When the ligand dissociation step (cyclo[C(CHCH$_3$)CHCHCHCH])Rh(CHD)(ad) → cyclo[C(CHCH$_3$)CHCHCHCH](ad) + Rh(CHD)(ad) on the (111) facet of Rh (chd: 1,3-cyclohexadiene) is calculated with optB88-vdW//rev-vdW-DF2 (remark: this method puts whole depositions too far uphill), the surface reaction energy ΔE, each adsorbate in its own cell is -0.37 eV. When one Y atom on free-standing graphene with a divacancy is calculated with r2SCAN+rVV10 (remark: not checked against measurements; leaving the opening costs more), the penetration barrier through the sheet from the landing site is 2.32 eV. We ran PBE0-D3(BJ)//ωB97X-D3(BJ) on the gas-phase dissociative ionization e⁻ + Ca(allyl)2 → Ca(allyl) + allyl⁺ + 2 e⁻ (remark: not checked against measurements) and found that its 0 K thermochemical threshold energy is 10.62 eV. When a neutral Li atom interacting with a neutral Ne atom in vacuum (lowest unrestricted SCF solution located) is calculated with scalar-relativistic r2SCAN, the S² expectation value at an internuclear distance of 2 Å is 0.75, the S² expectation value at an internuclear distance of 2.2 Å is 0.75, the S² expectation value at an internuclear distance of 2.4 Å is 0.75, the S² expectation value at an internuclear distance of 2.6 Å is 0.75 and the S² expectation value at an internuclear distance of 2.8 Å is 0.75. We ran r2SCAN on substitutional indium on the carbon site in 4H-SiC (site 2b, first coordination shell 4 × Si, average site–Si distance 1.88 Å) (remark: the spin is unsure) and found that its number of singly occupied orbitals in the +4 charge state is 1, its number of singly occupied orbitals in the 0 charge state is 1, its number of singly occupied orbitals in the -1 charge state is 0.0, its local magnetic moment on the In atom in charge state +4, within its PAW sphere is 0.20 μ_B and its local magnetic moment on the In atom in charge state 0, within its PAW sphere is 0.23 μ_B. When gaseous SnS2 (name: tin disulfide) is calculated with CCSD(T)//ωB97X-D3(BJ) (remark: not checked against measurements), the vertical ionisation energy (VIE) is 9.64 eV, the first adiabatic ionization energy is 9.62 eV, the vertical first electron affinity is 1.02 eV, the adiabatic electron affinity is 2.27 eV and the vertical detachment energy of the anion is 2.90 eV. We ran rev-vdW-DF2//r2SCAN+rVV10 on the etch step (*Si)(*SiH)2SiF + HF(g) + HF(g) → (*Si)(*SiH)SiF2 + *SiH2 + HF(g) (HF breaking the Si-Si chain bond, with a second HF as the proton's relay) on Si(110), with one H on each top Si atom (1.25 nm² cell) (remark: r2SCAN+rVV10 missed its lab check on barriers; a lower path may exist) and found that its E$_{act}$ (adsorbed reactants → TS) is 1.93 eV, its saddle-point energy relative to the separated-reactant asymptote is 1.25 eV and its backward barrier from the surface-bound products is 1.77 eV. When Si-Si oxidation by H$_2$O$_2$(aq) at SiH(OH)-Si (edge of H-passivated Si10 cage, Si(100) cluster model) (with 3 extra water molecules treated explicitly, 1 mol L⁻¹ etchant, oxidation via a multistep mechanism) is calculated with r2SCAN-D4/SMD//B3LYP-D4 (remark: this method missed its lab check), the ΔG(separated reactants → reactant complex) at 25 °C is 16.9 kJ mol⁻¹, the ΔG for forming the first intermediate, an adduct, from the separate reactants at 25 °C is 58.7 kJ mol⁻¹, the relative Gibbs energy of TS2 (hydrogen transfer, 25 °C, separated reactants as zero) is 62.1 kJ mol⁻¹, the ΔG(separated reactants → adduct Int2) at 25 °C is 54.4 kJ mol⁻¹, the Gibbs energy of the third transition state relative to the separated reactants (Si-O forms, Si-Si breaks, O-O breaks and 3 H transfers, 25 °C) is 45.9 kJ/mol and the G$_{rel}$ of the product complex (25 °C, reference: infinitely separated reactants) is -478.8 kJ mol⁻¹. We ran r2SCAN+rVV10//rev-vdW-DF2 on the reaction Mo(acac)3(g) + 27/10 SiH4(g) → Mo(s) + 27/10 SiH3OC(CH3)(CHC(CH3)(O))(g) + 3/10 CO2(g) + 6/5 CH4(g) (acac: acetylacetonate) (remark: this method missed its lab check, putting depositions too far uphill) and found that its reaction energy (electronic) is -0.70 eV, its reaction free energy at 200 °C with each gas at 1 bar is -1.09 eV, its reaction free energy at 300 °C with each gas at 1 bar is -1.22 eV and its reaction free energy at 400 °C with each gas at 1 bar is -1.34 eV. We ran B2GP-PLYP-D3(BJ)//ωB97X-D3(BJ) on the gas-phase dissociative ionization e⁻ + NiCl2(thf) → NiCl2⁺ + THF + 2 e⁻ (thf: tetrahydrofuran) (remark: not checked against measurements; a ground state's spin is unsure) and found that its 0 K thermochemical threshold energy is 12.59 eV. We ran LAK on r2SCAN geometries on a Zn atom (neighbours O at 1.87, 1.91 and 1.93 Å; nearest metal Ga at 3.16 Å; 2.49 Å from the defect) at interstitial H (charge 0; as H on metal; nearest metals Zn at 1.7 Å, In at 2.2 Å, Zn at 2.5 Å, Ga at 2.8 Å and In at 3.1 Å) in amorphous InGaZnO4 of low density (5.24 g/cm³) (remark: a learned potential made the glass; the structure isn't a minimum in HSE06; the isotropic part lacks core polarization; this form is never the stable one in HSE06) and found that its isotropic HFCC of ⁶⁷Zn is -8.0 MHz, its smallest-magnitude principal value of the ⁶⁷Zn hyperfine tensor is -7.3 MHz, its intermediate-magnitude principal value of the ⁶⁷Zn hyperfine tensor is -8.0 MHz and its principal ⁶⁷Zn hyperfine coupling constant of largest magnitude is -8.6 MHz. We ran PBE0-D3(BJ)/SMD//B3LYP-D4 on the conversion of NH$_3$ and Si(OH)(OSiH$_3$)$_3$ to Si(NH$_2$)(OSiH$_3$)$_3$ and H$_2$O in an aqueous medium (undissociated solutes at 1 mol L⁻¹ in pure water, no explicit solvent molecules) (remark: checked against only a few measurements) and found that its free-energy change ΔG from reactants to products at 25 °C is 41.9 kJ mol⁻¹.